a shorted capacitor of tetragonal (P4mm) PbZr0.5Ti0.5O3 (001) between Rh-ended RhAl(001) electrodes, 16 cation planes thick, ending in (Zr,Ti)O2 below and PbO above, ordered alloy, CsCl-type RhAl strained to fit the film, abrupt single-domain model
functional: LDA on r²SCAN+rVV10 geometries
remark: not checked against measurements; the electrode is strained by up to 5.2%; a band edge is near the Fermi level in r2SCAN+rVV10, so carriers may spill into the film
difference between the polarities in the two interfaces' mean electron barrier (polarized up minus down): 0.42 eV

Mo (space group Im-3m, #229), ordered alloy formed by replacing 1 out of every 16 Mo atoms with Si, neutral Mo15Si cell of symmetry Pm-3m
functional: r2SCAN meta-GGA
mean lattice constant a (of the host's cell): 3.137 Å

amorphous As2Se3, reaction As-Se + HCl → As-Cl + H-Se of one molecule with one As-Se bond, at one 2.42 Å bond picked as typical, with the attacked As bonded to 3 Se, and the leaving Se to 2 As at an angle of 100° to the bond, at the transition state
functional: r²SCAN+rVV10
remark: a learned potential made the glass; a higher saddle may lie on the way
imaginary wavenumber with the rest of the glass held still: 48 cm-1
distance from the attacked As to the leaving Se: 2.92 Å
distance from the attacked As to the molecule's Cl: 2.52 Å
distance from the molecule's Cl to the transferred H: 2.87 Å
distance from the leaving Se to the transferred H: 1.50 Å

reaction hfac* → CF3C(O)CC(CF3)O* + H* on Al/Cu-terminated η2-CuAl(001) (axes b < c < a), hfac: hexafluoroacetylacetonate
functional: harmonic transition-state theory on r²SCAN+rVV10//rev-vdW-DF2
remark: the same calculation in rev-vdW-DF2 missed its lab check on barriers; a much lower path may exist
log10 of the forward rate constant in s⁻¹ (200 °C): -3.9
log10 of the forward rate constant in s⁻¹ (300 °C): -0.8
log10 of the forward rate constant in s⁻¹ (400 °C): 1.4
log10 of the backward rate constant in s⁻¹ (300 °C, per site at unit coverages): 4.2